DFT results

Compound	Symmetry	System	Functional	Remark	Result
MoFeP (molybdenum iron phosphide)	No. 62	-	PBE	doubtful: it includes the strain energy of another functional's geometry	ΔH_f -0.54 eV/atom
GaInAsSb	No. 160	(11-20) surface, film thickness 8.6 Å	PBEsol	-	ionization energy 4.75 eV
Hf3ZrSe4Te4	No. 8	-	PBE	-	density of electronic states g(E) within roughly 0.4 eV on either side of the Fermi level 0.226 states/eV per atom
HfZrGe2O8	I-4	-	PBE	-	lattice constant a 4.912 Å; c-axis length 10.65 Å
IrPtNi2Si4 (iridium platinum nickel silicide)	No. 6	-	MACE-MPA-0 (machine-learned potential)	-	ΔH_f -0.60 eV/atom
TaGaAs (tantalum gallium arsenide)	No. 5	(001) surface, film thickness 4.5 Å	PBEsol	-	WF 3.97 eV
CaIn2Si2 (calcium indium silicide)	No. 99	-	PBEsol	-	ΔH_f 0.04 eV/atom
HfTiSi2	P21/m	Sb substituting for Si (next to 4 Hf, 2 Si and 3 Ti), 1 in 16	PBE	-	lattice constant a 5.179 Å; lattice parameter b 3.750 Å; c-axis length 6.780 Å; mean distance between the dopant and its 9 nearest neighbours 2.771 Å; volumetric strain based on volume per atom 2.166 %